Relaxed structures from a DFT study of Fe on Si's site at the Si core of the 90° Shockley partial in SiC (F-43m)

They can include metastable forms and reference structures, such as a clean host or a free molecule. Learned potentials proposed many of the starting structures, and made any amorphous part.

The defect in the dipole's cell (C288FeSi287, net moment 4 μB), relaxed in r2SCAN:
576
Lattice="15.0888 -15.1411 0.0158 16.9147 15.1411 -0.0209 0 0 12.3218" pbc="T T T"
Si 17.465 -12.286 0.013
C 12.056 -10.414 0.01
Si 13.839 -9.778 0.01
C 8.444 -7.882 0.016
C 13.825 -7.883 0.006
Si 15.61 -7.255 0.006
C 15.646 -5.363 0.005
C 20.929 -5.381 0.006
Si 22.701 -4.785 0.023
Si 6.602 -4.697 0.011
Si 17.434 -4.735 0.003
C 22.754 -2.899 0.024
C 27.848 -2.913 0.007
C 6.527 -2.805 0.005
C 17.539 -2.845 0.001
Si 2.876 -2.197 0.011
Si 14.032 -2.197 0.002
C 2.619 -0.309 0.033
C 14.289 -0.313 0.003
Si 0.814 0.321 0.004
Si 6.048 0.34 0.017
C 16.274 2.211 -0.002
C 27.269 2.159 0.005
Si 18.077 2.843 -0.006
Si 29.045 2.83 -0.006
Si 12.814 2.902 -0.001
C 18.152 4.733 0.001
C 23.549 4.683 0.029
C 12.865 4.767 0.005
Si 25.352 5.331 0.005
Si 14.628 5.379 0.002
Si 19.949 5.354 0.005
C 9.355 7.262 -0.002
C 14.637 7.256 0.006
C 19.966 7.253 0.002
Si 11.112 7.863 0.02
Si 16.401 7.888 0
Si 21.756 7.887 0.007
C 11.087 9.723 0.048
C 16.364 9.775 -0.004
C 21.732 9.788 -0.004
Si 12.831 10.36 0.006
Si 18.128 10.409 -0.007
C 18.032 12.298 -0.015
Si 14.472 12.91 -0.017
Si 10.903 0.51 0.134
Si 23.544 2.757 0.065
Si 24.524 -2.322 0.171
C 25.057 -0.498 0.606
Si 8.794 0.504 1.176
C 26.591 -0.491 1.316
C 9.41 -2.736 1.449
C 13.054 -12.934 1.546
Si 14.817 -12.295 1.55
C 14.741 -10.406 1.548
C 20.041 -10.37 1.532
Si 16.51 -9.772 1.547
C 11.131 -7.887 1.547
C 16.494 -7.885 1.545
C 21.777 -7.874 1.544
Si 12.931 -7.253 1.547
Si 18.265 -7.252 1.544
Si 23.55 -7.289 1.55
C 12.967 -5.352 1.547
C 18.294 -5.37 1.543
C 7.55 -5.299 1.547
Si 20.068 -4.753 1.545
Si 9.368 -4.664 1.508
Si 14.773 -4.729 1.546
C 20.15 -2.868 1.54
C 14.879 -2.836 1.547
Si 11.335 -2.152 1.525
Si 16.696 -2.204 1.539
C 22.172 -0.381 1.489
C 16.934 -0.318 1.526
Si 18.76 0.311 1.498
Si 30.175 0.313 1.511
C 3.263 2.228 1.538
C 13.64 2.222 1.538
C 18.959 2.2 1.528
C 8.434 2.301 1.546
Si 20.794 2.805 1.533
Si 4.992 2.902 1.529
Si 15.421 2.851 1.539
Si 10.183 2.962 1.522
C 15.494 4.737 1.542
C 20.846 4.709 1.543
C 26.245 4.667 1.539
C 10.221 4.805 1.541
Si 6.708 5.404 1.515
Si 11.99 5.385 1.546
Si 17.274 5.368 1.541
C 17.29 7.259 1.541
C 22.668 7.252 1.549
Si 13.75 7.875 1.548
Si 19.071 7.89 1.54
C 13.715 9.752 1.549
C 19.041 9.786 1.536
Si 15.464 10.396 1.537
Si 20.821 10.428 1.535
C 15.372 12.282 1.524
Si 17.11 12.93 1.524
C 16.888 14.822 1.518
Si 11.133 -9.804 1.552
Si 7.545 -7.232 1.559
C 23.544 -5.441 1.56
Si 25.293 -4.835 1.626
C 3.825 -2.816 1.556
Si 21.925 -2.271 1.554
Si 26.966 -2.327 1.555
Si 5.611 -2.152 1.572
C 5.341 -0.269 1.62
C 11.744 -0.295 1.585
Si 3.486 0.342 1.564
Si 13.493 0.331 1.556
Si 26.27 2.728 1.552
Si 22.654 5.328 1.567
C 11.992 7.248 1.558
C 25.264 -2.992 1.716
C 24.384 2.108 1.657
Si 23.92 0.233 1.869
C 9.084 -0.284 2.897
Si 8.597 -2.111 3.023
C 29.279 -0.335 3.011
Si 21.34 0.269 3.019
Si 27.402 0.266 2.963
Si 7.566 2.955 3.046
C 15.715 -12.927 3.089
Si 17.465 -12.286 3.095
C 12.052 -10.422 3.088
C 17.398 -10.402 3.087
Si 13.836 -9.782 3.087
Si 19.153 -9.761 3.081
C 8.443 -7.885 3.096
C 13.825 -7.887 3.086
C 19.133 -7.888 3.083
Si 15.61 -7.256 3.085
Si 20.896 -7.269 3.083
Si 10.238 -7.232 3.084
C 15.647 -5.366 3.084
C 20.904 -5.412 3.087
C 10.258 -5.304 3.071
Si 22.67 -4.843 3.092
Si 12.081 -4.704 3.086
Si 17.433 -4.736 3.083
Si 6.652 -4.642 3.094
C 22.676 -3.017 3.09
C 27.849 -2.902 3.102
C 12.163 -2.804 3.094
C 17.535 -2.848 3.08
C 6.646 -2.676 3.094
Si 2.867 -2.199 3.089
Si 14.023 -2.191 3.089
Si 19.326 -2.223 3.077
C 2.624 -0.308 3.087
C 14.291 -0.307 3.108
C 19.546 -0.334 3.056
Si 0.824 0.322 3.07
Si 10.856 0.349 3.09
Si 16.101 0.324 3.084
C 11.006 2.24 3.058
C 16.282 2.212 3.076
C 21.657 2.157 3.096
C 27.244 2.164 3.065
C 5.816 2.348 3.082
Si 18.084 2.841 3.072
Si 29.034 2.819 3.06
Si 12.784 2.857 3.074
C 12.846 4.737 3.084
C 18.158 4.735 3.078
C 23.546 4.682 3.129
C 7.58 4.806 3.054
Si 25.353 5.328 3.086
Si 9.342 5.404 3.077
Si 14.618 5.364 3.082
Si 19.956 5.357 3.082
C 14.63 7.245 3.086
C 9.339 7.256 3.084
C 19.977 7.263 3.08
Si 11.108 7.849 3.103
Si 16.396 7.883 3.081
Si 21.771 7.904 3.085
C 11.092 9.702 3.13
C 16.36 9.77 3.077
C 21.762 9.827 3.076
Si 12.828 10.36 3.095
Si 18.124 10.406 3.074
C 18.026 12.295 3.065
Si 14.466 12.917 3.056
Si 6.013 0.498 3.22
Si 23.533 2.758 3.186
Si 24.357 -2.346 3.268
C 23.844 -0.512 3.732
Si 8.103 0.511 4.255
C 22.304 -0.501 4.405
C 26.734 -0.379 4.548
C 13.038 -12.938 4.622
Si 14.808 -12.301 4.628
C 14.736 -10.41 4.629
C 20.029 -10.363 4.633
Si 11.151 -9.781 4.629
Si 16.505 -9.774 4.627
C 11.142 -7.874 4.623
C 16.489 -7.887 4.626
C 21.777 -7.876 4.624
Si 18.26 -7.255 4.623
Si 23.547 -7.281 4.639
Si 7.544 -7.234 4.637
Si 12.937 -7.249 4.625
C 12.973 -5.352 4.621
C 18.288 -5.375 4.624
C 23.544 -5.426 4.645
C 7.55 -5.304 4.633
Si 20.061 -4.764 4.624
Si 9.365 -4.666 4.623
Si 14.776 -4.73 4.623
C 20.135 -2.891 4.621
C 3.806 -2.834 4.623
C 14.885 -2.84 4.623
C 9.402 -2.738 4.619
Si 21.907 -2.327 4.612
Si 26.96 -2.271 4.632
Si 11.294 -2.154 4.65
Si 16.698 -2.204 4.62
Si 5.574 -2.149 4.629
C 16.936 -0.318 4.62
Si 3.417 0.333 4.647
Si 13.432 0.34 4.646
Si 18.74 0.315 4.602
Si 30.153 0.309 4.57
C 3.249 2.227 4.625
C 13.632 2.222 4.618
C 18.947 2.205 4.616
C 8.435 2.319 4.564
Si 15.42 2.847 4.616
Si 20.774 2.819 4.621
Si 26.34 2.807 4.637
Si 4.971 2.909 4.627
Si 10.189 2.904 4.601
C 15.492 4.735 4.621
C 20.839 4.72 4.627
C 26.28 4.711 4.622
C 10.215 4.769 4.611
Si 22.647 5.34 4.649
Si 6.697 5.406 4.599
Si 11.983 5.371 4.627
Si 17.274 5.365 4.619
C 11.987 7.237 4.639
C 17.289 7.255 4.62
C 22.664 7.258 4.63
Si 13.748 7.868 4.627
Si 19.07 7.885 4.62
C 13.716 9.742 4.628
C 19.037 9.779 4.614
Si 15.462 10.396 4.616
Si 20.815 10.419 4.614
C 15.37 12.286 4.602
Si 17.11 12.931 4.602
C 16.889 14.824 4.584
Si 25.301 -4.825 4.684
C 25.278 -2.973 4.74
C 5.161 -0.287 4.683
C 11.571 -0.269 4.691
C 24.558 2.142 4.741
Si 24.989 0.26 4.954
C 7.822 -0.29 5.96
Si 21.512 0.26 6.048
C 10.273 -5.331 6.15
Si 8.318 -2.142 6.092
C 19.632 -0.337 6.103
C 29.361 -0.339 6.126
Si 27.568 0.264 6.082
C 21.689 2.158 6.138
C 5.87 2.254 6.145
Si 7.583 2.936 6.1
C 7.576 4.792 6.129
Si 9.343 5.388 6.148
C 18.03 12.297 6.146
Si 14.471 12.908 6.143
C 15.706 -12.927 6.171
Si 17.454 -12.286 6.173
C 12.056 -10.415 6.171
C 17.394 -10.398 6.169
Si 13.838 -9.778 6.171
Si 19.147 -9.742 6.164
C 8.444 -7.883 6.177
C 13.825 -7.883 6.168
C 19.137 -7.869 6.165
Si 15.609 -7.254 6.167
Si 20.906 -7.251 6.163
Si 10.243 -7.242 6.164
C 15.645 -5.363 6.166
C 20.927 -5.378 6.167
Si 22.7 -4.785 6.184
Si 6.601 -4.698 6.172
Si 12.091 -4.715 6.161
Si 17.433 -4.734 6.164
C 22.753 -2.899 6.185
C 27.846 -2.916 6.168
C 6.524 -2.808 6.166
C 12.194 -2.823 6.16
C 17.538 -2.844 6.162
Si 2.874 -2.197 6.172
Si 14.033 -2.197 6.162
Si 19.336 -2.22 6.153
C 2.613 -0.31 6.193
C 14.291 -0.313 6.163
Si 0.809 0.321 6.165
Si 16.09 0.323 6.151
Si 6.048 0.358 6.177
C 16.275 2.211 6.158
C 27.269 2.158 6.166
C 11.072 2.346 6.152
Si 18.078 2.843 6.155
Si 23.544 2.757 6.226
Si 29.045 2.83 6.155
Si 12.823 2.899 6.16
C 18.153 4.733 6.161
C 23.549 4.682 6.19
C 12.867 4.765 6.166
Si 25.352 5.331 6.165
Si 14.629 5.378 6.163
Si 19.949 5.354 6.165
C 9.34 7.243 6.158
C 14.636 7.256 6.167
C 19.966 7.252 6.163
Si 11.104 7.853 6.181
Si 16.4 7.888 6.161
Si 21.756 7.886 6.168
C 11.082 9.716 6.208
C 16.363 9.774 6.157
C 21.731 9.787 6.157
Si 12.827 10.356 6.167
Si 18.127 10.408 6.154
Si 24.523 -2.322 6.331
Si 10.912 0.501 6.296
C 25.057 -0.499 6.767
Si 8.811 0.503 7.319
C 26.591 -0.492 7.477
C 9.411 -2.739 7.606
C 8.448 2.318 7.605
C 13.053 -12.935 7.708
Si 14.815 -12.295 7.712
C 14.74 -10.406 7.711
C 20.031 -10.368 7.691
Si 11.133 -9.804 7.713
Si 16.508 -9.771 7.71
C 11.132 -7.887 7.708
C 16.493 -7.885 7.707
C 21.775 -7.879 7.698
Si 12.931 -7.254 7.709
Si 18.263 -7.251 7.706
Si 23.546 -7.292 7.711
Si 7.545 -7.233 7.719
C 12.967 -5.352 7.708
C 18.293 -5.369 7.705
C 23.543 -5.444 7.72
C 7.551 -5.3 7.707
Si 20.067 -4.752 7.707
Si 9.368 -4.665 7.667
Si 14.773 -4.729 7.707
C 20.149 -2.867 7.701
C 3.824 -2.816 7.716
C 14.878 -2.836 7.708
Si 21.924 -2.271 7.715
Si 26.966 -2.328 7.716
Si 11.337 -2.152 7.686
Si 16.696 -2.204 7.7
Si 5.609 -2.149 7.727
C 22.171 -0.38 7.65
C 11.754 -0.299 7.749
C 16.934 -0.317 7.687
Si 3.478 0.341 7.724
Si 13.497 0.329 7.719
Si 18.759 0.312 7.659
Si 30.174 0.312 7.673
C 3.257 2.227 7.693
C 13.645 2.22 7.702
C 18.958 2.2 7.689
Si 26.27 2.728 7.713
Si 20.794 2.805 7.694
Si 4.978 2.902 7.674
Si 10.196 2.947 7.682
Si 15.423 2.85 7.701
C 15.495 4.737 7.703
C 20.846 4.709 7.704
C 26.245 4.666 7.7
C 10.22 4.796 7.698
Si 22.654 5.328 7.728
Si 6.696 5.406 7.667
Si 11.989 5.382 7.705
Si 17.274 5.368 7.702
C 11.989 7.244 7.717
C 17.29 7.259 7.702
C 22.667 7.251 7.71
Si 13.748 7.874 7.708
Si 19.071 7.89 7.701
C 13.714 9.75 7.71
C 19.04 9.786 7.697
Si 15.463 10.395 7.697
Si 20.82 10.429 7.696
C 15.371 12.281 7.685
Si 17.109 12.93 7.685
C 16.887 14.821 7.68
Si 25.292 -4.837 7.786
C 5.332 -0.263 7.771
C 24.384 2.108 7.818
C 25.264 -2.994 7.876
Si 23.92 0.233 8.03
C 9.091 -0.289 9.041
Si 27.403 0.266 9.125
Si 7.575 2.948 9.142
C 17.399 -10.403 9.25
Si 13.836 -9.782 9.249
Si 19.155 -9.762 9.244
C 13.825 -7.887 9.248
C 19.134 -7.889 9.245
Si 15.61 -7.256 9.247
Si 20.897 -7.272 9.241
Si 10.238 -7.232 9.244
C 15.647 -5.366 9.246
C 20.904 -5.414 9.246
C 10.258 -5.305 9.231
Si 12.081 -4.704 9.247
Si 17.433 -4.735 9.245
C 17.535 -2.847 9.241
C 6.646 -2.676 9.25
Si 2.867 -2.2 9.25
Si 19.326 -2.223 9.239
Si 8.601 -2.112 9.178
C 2.624 -0.308 9.249
C 19.545 -0.334 9.217
C 29.279 -0.335 9.172
Si 0.824 0.322 9.232
Si 10.858 0.348 9.25
Si 16.102 0.324 9.247
Si 21.34 0.269 9.18
C 11.011 2.239 9.219
C 16.282 2.212 9.24
C 27.244 2.164 9.226
C 5.822 2.344 9.217
Si 18.084 2.841 9.235
Si 29.034 2.819 9.222
Si 12.786 2.857 9.237
C 12.847 4.737 9.244
C 18.158 4.735 9.239
C 7.581 4.803 9.194
Si 25.353 5.328 9.248
Si 9.342 5.402 9.232
Si 14.618 5.364 9.242
Si 19.956 5.358 9.243
C 14.63 7.245 9.246
C 9.339 7.255 9.243
C 19.977 7.263 9.241
Si 16.396 7.883 9.241
Si 21.771 7.904 9.246
C 16.36 9.77 9.238
C 21.762 9.827 9.236
Si 18.124 10.406 9.235
C 18.026 12.295 9.225
Si 14.466 12.917 9.217
C 15.718 -12.927 9.252
Si 17.468 -12.286 9.254
C 12.052 -10.422 9.25
C 8.443 -7.885 9.257
Si 22.67 -4.844 9.253
Si 6.653 -4.641 9.253
C 22.676 -3.018 9.25
C 27.849 -2.902 9.263
C 12.164 -2.804 9.256
Si 14.023 -2.19 9.251
C 14.293 -0.307 9.273
C 21.657 2.157 9.257
Si 23.533 2.758 9.347
C 23.546 4.681 9.29
Si 11.108 7.849 9.263
C 11.092 9.701 9.29
Si 12.827 10.359 9.255
Si 24.357 -2.346 9.428
Si 6.009 0.493 9.369
C 23.844 -0.512 9.893
Si 8.098 0.503 10.39
C 22.304 -0.501 10.565
C 8.446 2.297 10.613
C 26.734 -0.379 10.709
Si 30.155 0.31 10.732
C 16.891 14.824 10.746
C 13.04 -12.938 10.784
Si 14.811 -12.301 10.79
C 14.738 -10.41 10.791
C 20.042 -10.368 10.793
Si 11.151 -9.781 10.791
Si 16.508 -9.775 10.79
C 11.141 -7.873 10.784
C 16.491 -7.888 10.788
C 21.781 -7.876 10.78
Si 18.262 -7.257 10.785
Si 23.551 -7.28 10.8
Si 7.544 -7.233 10.798
Si 12.937 -7.248 10.786
C 12.972 -5.352 10.783
C 18.289 -5.377 10.785
C 23.546 -5.425 10.805
C 7.55 -5.303 10.793
Si 20.062 -4.767 10.785
Si 25.302 -4.823 10.845
Si 9.366 -4.666 10.782
Si 14.776 -4.73 10.785
C 20.136 -2.892 10.782
C 3.807 -2.836 10.784
C 14.885 -2.84 10.785
C 9.404 -2.74 10.777
Si 21.907 -2.328 10.773
Si 26.961 -2.27 10.793
Si 5.576 -2.154 10.785
Si 11.293 -2.154 10.811
Si 16.698 -2.204 10.782
C 5.165 -0.296 10.838
C 16.937 -0.318 10.782
Si 3.424 0.332 10.808
Si 13.431 0.341 10.808
Si 18.741 0.315 10.764
C 3.262 2.227 10.784
C 13.629 2.223 10.783
C 18.947 2.205 10.778
Si 15.418 2.847 10.779
Si 20.774 2.819 10.782
Si 26.34 2.808 10.798
Si 4.997 2.906 10.772
Si 10.178 2.915 10.759
C 15.491 4.735 10.782
C 20.839 4.72 10.788
C 26.28 4.712 10.783
C 10.217 4.777 10.767
Si 22.647 5.34 10.81
Si 6.713 5.397 10.752
Si 11.985 5.375 10.785
Si 17.273 5.365 10.78
C 11.99 7.24 10.799
C 17.289 7.255 10.781
C 22.664 7.258 10.791
Si 13.749 7.869 10.787
Si 19.069 7.885 10.781
C 13.718 9.744 10.789
C 19.036 9.778 10.774
Si 15.463 10.397 10.777
Si 20.815 10.419 10.775
C 15.371 12.287 10.763
Si 17.111 12.932 10.763
C 25.279 -2.972 10.901
C 11.567 -0.266 10.855
C 24.558 2.143 10.902
Si 24.989 0.26 11.115
C 7.836 -0.288 12.114
Si 21.513 0.26 12.209
Si 27.568 0.265 12.243
C 15.714 -12.927 12.332
C 17.401 -10.399 12.33
Si 19.157 -9.747 12.325
C 19.142 -7.872 12.325
Si 20.911 -7.255 12.324
Si 10.242 -7.241 12.325
C 10.273 -5.329 12.311
Si 12.09 -4.715 12.323
C 12.193 -2.822 12.321
Si 19.337 -2.221 12.314
Si 8.325 -2.144 12.252
C 19.633 -0.338 12.263
C 29.362 -0.338 12.287
Si 16.09 0.323 12.313
C 5.826 2.193 12.315
C 21.689 2.158 12.299
C 11.054 2.354 12.314
Fe 7.603 2.934 12.253
C 7.607 4.872 12.298
Si 9.358 5.407 12.309
